Within MACE-MPA-0 (machine-learned potential), ordered Mg0.5Cd0.5SnO3 (space group R3) (-1% equibiaxial strain in (0001)) is found to have an energy relative to the unstrained structure of 2.590 meV/atom and a mean in-plane stress (negative in compression) of -3.293 GPa.
TaSbO5 (space group Pm) was studied in DFT-PBE, where its bulk modulus B equals 177 GPa.
Within SCAN, ordered Sn0.5Ge0.5O2 (space group Pnc2) (remark: doubtful) is found to have a hole effective mass mh* harmonically averaged over directions of 2.078 m_0.
GaBAsSb (space group R3m) was studied in PBE+D3, where its formation energy from the elements equals 0.06 eV per atom.
Within DFT-PBEsol, WSe3 (space group Pm-3m) is found to have a bulk modulus B of 85 GPa.
Within PET-OMat-S (machine-learned potential), NaYZr2O6 (space group Amm2) (P = 6 GPa) is found to have a mean atomic volume of 13.6 A^3/atom.
ordered Sn0.25Ge0.75O2 (space group Immm) (uniaxial [010] strain of -2.4%) was studied in rigid-ion Morse (force field), where its mean atomic volume equals 9.9 A^3/atom.
Within PET-OMat-S (machine-learned potential), MnPt6Ni5 (space group P4/mmm) is found to have a G_VRH of 93.36 GPa, a VRH-averaged elastic modulus E of 245.8 GPa, a C11 of 379.7 GPa, a C12 of 128.8 GPa, a C13 of 178.0 GPa and a C33 of 283.0 GPa.
Within r²SCAN+rVV10, Cu2CdPbO4 (space group P4mm) (remark: doubtful) is found to have a max. atomic spin moment ms of 0.186 μB.
CuVSSe (space group Pmm2) (biaxially strained by +1% in the (001) plane, cell otherwise fixed) was studied in DFT (LDA), where its net magnetic moment μ equals 0.50 μB per atom.
Ta2NbN3 (space group R32) was studied in rev-vdW-DF2, where its mean atomic volume equals 10.9 A^3/atom.
Within PET-OMAD-S+D3(BJ) (machine-learned potential), SnSi4C5 (space group R3m) is found to have a C44 of 115.0 GPa, a VRH Poisson's ratio of 0.207, a HV (empirical estimate) of 21.80 GPa, an isotropic aggregate VP of 9.514 km s⁻¹, a transverse elastic wave velocity in the polycrystal of 5.783 km s⁻¹ and a Debye temperature ΘD from the average sound velocity of 850.3 K.
Within SCAN, Pd2GeIn (space group C222) (P = 5 GPa) is found to have a DOS near EF (about ±0.2 eV) of 0.458 states/eV per atom and an average Fermi velocity of 6.105 10⁵ m/s.
Within DFT-PBE, Nb5C2N3 (space group R-3m) (+3% equibiaxial strain in (10-10)) is found to have a length of lattice vector c of 39.99 Å, a density of 7.685 g/cm^3, a mean nearest-neighbour distance of 2.208 Å, a shortest C–neighbor distance in the first coordination shell of 2.179 Å, a largest C–ligand distance in the first coordination shell of 2.217 Å and a lattice strain perpendicular to the (10-10) planes of -2.091 %.
Within vdW-DF-cx, ZrTi2VC4 (space group Pmmm) (-1.2% equibiaxial strain in (001)) is found to have a mean atomic volume of 10.3 A^3/atom.
In6As5N (space group P31m) (-1.2% biaxial strain in the (0001) plane) was studied in DFT-r2SCAN, where its mean atomic volume equals 25.4 A^3/atom.